DFT results

Formula & Space group & System & Method & Remark & Result \\
\hline
β-Si$_3$N$_4$(0001) with surface densities of 6.0 nm⁻² NH$_2$ and 6.0 nm⁻² NH, following replacement of 2.0 nm⁻² NH$_2$ with Cl & - & reaction NH2(surface) + HCl(g) → Cl(surface) + NH3(g), surface area of 1.50 nm² per cell & HSE06//r2SCAN+rVV10 & not checked against measurements & mean energy change of the reaction on going from zero to this coverage -0.46 eV; avg. reaction energy, initial coverage 0.7 nm⁻², final coverage as stated -0.48 eV \\
wet-etch step in which HF and H$_3$O⁺ in water jointly break the Si-O bond of the SiO$_2$ cluster model Si(OH)$_3$-OSiH$_3$ & - & associative reaction path, 1 M etchant as a preformed complex, 3 added explicit waters & PBE0-D3(BJ)/SMD//B3LYP-D4 & this method missed its lab check & reactant-complex free energy at 25 °C, referenced to the free reactants 21.3 kJ mol⁻¹; ΔG$_{TS1}$ referenced to the separate reactants (Si–F bond making and H transfer, T = 25 °C) 65.8 kJ mol⁻¹; G$_{rel}$ of the 1st intermediate (adduct, T = 25 °C, referenced to separated reactants) 46.1 kJ mol⁻¹; ΔG‡(TS2, H transfer) measured from the separated reactants at 25 °C 47.7 kJ mol⁻¹; ΔG of the second intermediate vs. separated reactants (adduct, 25 °C) 42.4 kJ mol⁻¹; Gibbs free energy of TS3 (Si-O bond cleavage) relative to the separated reactants at 25 °C 46.2 kJ mol⁻¹ \\
distorted cubic TaN(100), bare, with adsorbed CH$_3$ & - & non-dissociative adsorption, θ = 0.65 nm⁻² & r2SCAN+rVV10 & this method missed its lab check; the thin slab distorts; the surface is metastable, as it has a lower form & adsorption energy E$_{ads}$ (negative = exothermic) -2.55 eV \\
gas-phase reaction NbCl5 → NbCl4 + Cl & - & - & a collision-limit estimate on ωB97M(2)//PBE0-D3(BJ) & not checked against measurements & upper limit of log10 k∞ (k∞ in s⁻¹) at 200 °C -13.5; upper limit of log10 k∞ (k∞ in s⁻¹) at 300 °C -8.1; upper limit of log10 k∞ (k∞ in s⁻¹) at 400 °C -4.3 \\
zinc-blende AlP & F-43m & C on Al's site, charge +1, no free-carrier scattering, 1e20 defects/cm³, 300 K, relaxation-time approximation & HSE06 (partly with r2SCAN force constants) + T-matrix and Boltzmann transport & the same calculation in r2SCAN missed its lab check on dopants that give free carriers; the defect's scattering is probably a little low & ν at 50% cumulative κ$_L$ 2.3 THz; MFP at the 50% point of the phonon thermal conductivity accumulation function 430 nm \\
anatase cell of 8 TiO$_2$ units with 1 Bi and 1 Ta occupying Ti positions & - & lowest-energy config. found, stress σ = 0, s.g. P1, ideal anatase axes a ≤ b & LDA & not checked against measurements; the cell is polar, so this may be a frozen ferroelectric's response; includes local shifts around the defects & ionic polarization calculated from formal charges 6.4 μC/cm2 \\
one Zn atom on free-standing monolayer 1H-MoS2 with one Mo vacancy & - & - & rev-vdW-DF2 on r2SCAN+rVV10 geometries & the same calculation in r2SCAN+rVV10 missed its lab check & adsorption energy at the most stable site, relative to the isolated atom (positive = bound) 2.79 eV; energy at the global minimum site vs. adatom on the pristine sheet -2.64 eV \\
c-silicon & - & Ag substitutional (AgSi), charge 0, spin 1/2, about Cs symmetry, nucleus: Si with 4 Si at 2.35 to 2.36 Å, 3.78 Å from the atom with the most spin, mean of 4 alike & r2SCAN on HSE06 geometries & not the lowest state that a search found; not HSE06's ground state; may be spin-contaminated; sensitive to the k-mesh & net unpaired spin inside the atomic Voronoi polyhedron 0.033 electrons \\
gaseous InHMe2 & - & name: hydridodimethylindium & ωB97M-V//ωB97X-D3(BJ) & not checked against measurements & vertical ionization energy 9.36 eV; ionization energy (adiabatic) 8.38 eV; adiabatic EA 0.28 eV; first VDE of the corresponding monoanion 0.97 eV \\
AlN(10-10), with one NH2 on each top Al and one H on each top N & - & band of the scissor of NH2 bonded to Al (6 modes per cell) at the reacting site before the step N-H* + MoO2Cl2 → N-MoO2Cl* + HCl, 0.9 nm² cell & PBEsol & - & intensity-weighted harmonic frequency ΣI_iω_i/ΣI_i 1489 cm^-1 \\
non-crystalline In$_2$O$_3$ & - & O atom (bonded to 4 In at 2.09 to 2.32 Å) (the higher in coupling of 2 such), defect-free, melt-quenched sample 2 & r²SCAN & such values missed their lab check; a learned potential made the glass & NQCC C_Q for ¹⁷O -1.97 MHz; EFG asymmetry parameter η 0.71 \\
S on the Ni site at the Σ3 (112)[1$\bar{1}$0] symmetric tilt grain boundary of CsCl-type NiAl & - & solute coverage 4.98 atoms/nm² & PBEsol + Landauer transport & the same calculation in r2SCAN missed its lab check on pure metals' clean boundaries; may not be converged & added area-specific resistance vs. the undoped boundary 1.41 fΩ m²; RA product 1.69 fΩ m²; R̄ 64.0 %; ballistic Landauer conductance per unit area 0.3782 ×10¹⁵ S/m² \\
α-cristobalite SiO2(101) with 2.4 OSiMe3 and 2.4 OH per nm² & - & F atom (bonded to Si of the surface; one of 2 alike) of reacted ClF3 (split into CH3Cl (with CH3 from the slab, with no bond to the surface), CH3F (with CH3 from the slab, with no bond to the surface) and 2 × F (on Si)), coverage 0.61 per nm² & PBEsol ΔSCF on r2SCAN+rVV10 geometries & its lab check passed, but had no case like this; one of several forms of this termination; other products may be lower & fluorine 1s ionisation energy referred to the adsorbate-free surface's vacuum level after calibration against a single measured line 690.90 eV \\
the gas-phase dissociative ionization e⁻ + Co(CO)(NO)(CNMe) → Co(CO)(NO) + CNMe⁺ + 2 e⁻ & - & CNMe: methyl isocyanide & ωB97M-V//ωB97X-D3(BJ) & not checked against measurements; spin-contaminated & thermochemical threshold at 0 K 12.90 eV \\
adsorption structure of SiH$_2$I$_2$ on bare, non-hydroxylated m-ZrO$_2$($\bar{1}$11) & - & non-dissociative adsorption, θ = 0.75 nm⁻² & r2SCAN+rVV10 & partly dissociated, with a bond stretched by over 18%; at best metastable, as a reacted form is lower in r2SCAN+rVV10 & surface preparation energy (distortion to the adsorption geometry) 1.75 eV; adsorbate deformation energy 2.79 eV; interaction energy between the deformed adsorbate and the deformed surface -6.49 eV; non-local van der Waals contribution to the adsorption energy -0.57 eV; ΔZPVE upon adsorption 0.05 eV; highest harmonic vibrational frequency of the adsorbate 2310 cm^-1 \\
zircon-type hafnium silicate & - & Hf vacancy (VHf), total magnetic moment 0 μB for q = -2 and 1 μB for q = -3 & HSE06 + one-dimensional multiphonon theory & a lower electronic state was found; one charge is never the lowest (negative U); one vibration describes it poorly; near or past the s-wave limit, so it only shows fast capture; such values missed their lab check badly, and real capture can be far faster & direct NMP hole capture cross section, 300 K, charge state -3 3.2e-12 cm²; direct NMP hole capture cross section, 150 K, charge state -3 4.8e-12 cm²; direct NMP hole capture cross section, 450 K, charge state -3 2.4e-12 cm²; C$_p$ (300 K, direct multiphonon capture, defect charge q = -3 before capture) 2e-05 cm³/s; apparent activation energy E$_σ$ for hole capture at charge -3, from the cross-section near 300 K -0.02 eV \\